compound, space group, method, mean atomic volume [Å³/atom]
Ni3AgCuGa3, "Pmm2, no. 25", DFT-r2SCAN, 13